Computed values

Cl on C's site next to interstitial N in 4H-SiC in P63mc (4H polytype, charge -1, spin 1/2, on the hexagonal site of C, about Cs symmetry, nucleus: Si with 3 C at 1.90 Å, 1 Cl at 1.94 Å and 3 Si at 2.51 Å, with the most spin) was studied in r²SCAN on HSE06 geometries (remark: the isotropic part lacks core polarization), where its ²⁹Si isotropic hyperfine coupling constant equals -364 MHz and its axial component b of the ²⁹Si hyperfine tensor (A∥ = a + 2b) equals -30.1 MHz.